With PBEsol, we obtain for Zr$_4$NbN$_4$ [I4/m] (at the lattice parameters of Ti$_4$NbN$_4$) a bulk modulus of 511 GPa. With PBEsol, we obtain for MgZrF$_6$ [P4/mmm] ((001) in-plane biaxial strain of +1.6%) a mean atomic volume of 17.2 A^3/atom. Calculations on CoCuAuNi2 [P4mm] (+0.8% biaxial strain in the (001) plane) with r2SCAN yield a net magnetization of 0.58 Bohr magnetons per atom. With HSE06, we obtain for Hf$_2$Ge [I4/mcm] ((110) in-plane biaxial strain of -1.6%) (remark: doubtful) a strain energy of 8.986 meV per atom.